PBE0-D3(BJ)//ωB97X-D3(BJ) gives F-atom loss on electron ionization of gaseous CoHF2 (products: CoHF⁺ + F + 2 e⁻) (remark: not checked against measurements) a thermochemical threshold Eth(0 K) of 14.02 eV.

r2SCAN-D4//ωB97X-D3(BJ) gives the gas-phase dissociative ionization e⁻ + Ga(MeCp) → Ga⁺ + MeCp + 2 e⁻ (remark: not checked against measurements) a thermochemical threshold Eth(0 K) of 9.63 eV.

B2GP-PLYP-D3(BJ)//ωB97X-D3(BJ) gives the gas-phase ion-pair formation e⁻ + Sn(CH2Ph)Cl3 → Sn(CH2Ph)Cl2⁺ + Cl⁻ + e⁻ (remark: not checked against measurements) a thermochemical threshold Eth(0 K) of 7.52 eV.

B2GP-PLYP-D3(BJ)//ωB97X-D3(BJ) predicts that the gas-phase dissociative ionization e⁻ + HfF2(NMe2)2 → HfF2(NMe2) + NMe2⁺ + 2 e⁻ (remark: not checked against measurements; a ground state's spin is unsure; the ion is taken intact, though it has a lower isomer) has a thermochemical threshold Eth(0 K) of 12.91 eV.

B2GP-PLYP-D3(BJ)//ωB97X-D3(BJ) predicts that the gas-phase dissociative ionization e⁻ + SnH3(OiPr) → SnH2(OiPr) + H⁺ + 2 e⁻ (remark: not checked against measurements) has a thermochemical threshold Eth(0 K) of 16.62 eV.

ωB97M-V//ωB97X-D3(BJ) predicts that the gas-phase dissociative electron attachment e⁻ + InCl3(NMe3) → InCl2(NMe3)⁻ + Cl (remark: not checked against measurements) has a thermochemical threshold Eth(0 K) of 1.50 eV.

ωB97M-V//ωB97X-D3(BJ) predicts that the gas-phase dissociative electron attachment e⁻ + thd → (CH3)3CCCHC(O)C(CH3)3 + O⁻ (parent molecule: the neutral radical of the 2,2,6,6-tetramethyl-3,5-heptanedionato ligand) (remark: not checked against measurements) has a thermochemical threshold Eth(0 K) of 3.94 eV.

r2SCAN-D4//ωB97X-D3(BJ) gives the gas-phase dissociative ionization e⁻ + GeOCl2 → GeOCl + Cl⁺ + 2 e⁻ (remark: not checked against measurements) a thermochemical threshold Eth(0 K) of 16.30 eV.